| compound | symmetry | case | method | remark | result | experiment |
|---|---|---|---|---|---|---|
| wurtzite AlN | P63mc | - | GW (G0W0@PBE) | - | calculated VBM–CBM gap 5.78 eV | band gap 6.0 eV (direct) |
| PtNi3GeSi3 | Pm | +4.5% biaxial strain in the (010) plane | DFT (PBEsol) | - | distance from germanium to the furthest atom in its first coordination sphere 2.531 angstrom; (010) out-of-plane strain -6.907 % | - |
| RbZn₄As₃ | No. 123 | -1.5% isotropic strain within the (001) plane | DFT (PBE) | without LO-TO splitting | highest-frequency Γ mode without LO–TO splitting 223 cm⁻¹ | - |
| ScAlBi₂ | No. 166 | - | PET-OMAD-S (machine-learned potential) | - | elastic constant C44 37.57 GPa; νH 0.333; polycrystalline longitudinal sound velocity 3.314 km s⁻¹; aggregate shear-wave velocity VS 1.659 km s⁻¹; Debye temperature from elastic constants 187.2 K | - |